First-principles data

Crystal, Symmetry, Case, Method, Remark, Surface energy [J/m2]
trigonal LiGaSe2 (0001) surface, P3m1, -, r2SCAN+rVV10, may be polar, 0.24
KAg2SbS4, I-42m, (001) surface, r2SCAN+rVV10, may be polar, 0.72
monoclinic Ag2W5S12 (102) surface, P2, -, r2SCAN+rVV10, -, 0.86
rhombohedral Ba2CaB2N4 (01-11) surface, R-3m, -, r2SCAN+rVV10, -, 1.08